Compound & Space group & Functional & Modulus of rigidity [GPa] & Young modulus [GPa] \\
\hline
α-Sr₂GeN₂ & - & r2SCAN meta-GGA & 40 & 101 \\
trigonal Ni₂Ga₃ & P-3m1 & r2SCAN meta-GGA & 77 & 196 \\
Bi20Se3 & P-3m1 & r2SCAN+D4 & 13 & 34 \\
triclinic Hf₃TiB₈O₂₀ & P1 & r2SCAN meta-GGA & 142 & 353 \\